Simulation summary

| crystal | space group | theory | result |
|---|---|---|---|
| La6CoIrSn2 | C2/m | r2SCAN | permittivity at 633 nm (ε1) 6.8; permittivity at 633 nm (ε2) 18 |
| SrZnZr2N4 | No. 63 | r2SCAN | volume 13 Å³/atom |
| Sr2Pt2Bi3 | C2/m | r2SCAN+rVV10 | resistivity times mean free path along worst axis 28.6 ×10⁻¹⁶ Ω m² |
| ScMgZr2 | No. 99 | r2SCAN | quadrupole coupling size (Mg) 2.27 MHz; highest NQR line (Mg) 0.681 MHz |
| Sr2Cu5Zn4 | No. 69 | r2SCAN | elastic constant (C11) 101 GPa; elastic constant (C12) 46.3 GPa; elastic constant (C13) 76.8 GPa; elastic constant (C22) 80.6 GPa; elastic constant (C23) 47.9 GPa; elastic constant (C33) 117 GPa |
| ScZn3 | Fm-3m | r2SCAN | absorption of a small sphere in water (400 to 700 nm) 13 μm²/μm³; absorption of a small sphere in water (700 to 1350 nm) 7.1 μm²/μm³ |
| SbTe2 | No. 64 | r2SCAN+rVV10 | volume 31 Å³/atom |
| Mg9Cu2Al3Si7 | P-6 | r2SCAN | unscreened plasma energy of free electrons 3.10 eV; least unscreened plasma energy over polarisations 1.37 eV; lowest plasmon 15.11 eV; sunlight absorbed by an opaque piece 46 %; daylight through a 10 nm film 15 %; width of hyperbolic range 0.45 eV |